boron nitride (BN) in F-43m, no. 216, H-Mg pair (H_i–Mg_B), charge +1, spin 1/2, about Cs symmetry, nucleus: B with 4 N at 1.52 to 1.57 Å, 1.52 Å from the atom with the most spin, mean of 2 alike / DFT-HSE06 (remark: probably depends on the cell's size; in a test radical the isotropic part was over 25% off the all-electron value) / a_iso(¹¹B) -15.1 MHz / ¹¹B anisotropic hyperfine constant b (A∥ = a + 2b) 1.44 MHz